Simulation summary

Within PBE0-D4//rev-vdW-DF2, gaseous Ga2Br6 in the saturated vapor over solid Ga2Br6 (molecular crystal in the P21/c structure, primitive cell of 2 formula units) (remark: the same calculation in rev-vdW-DF2 missed its lab check on differences between like compounds; melting and decomposition are ignored; a very soft mode may overstate the entropy and pressure) is found to have a mole fraction at the temperature giving a vapor pressure of 1 Torr of 0.51.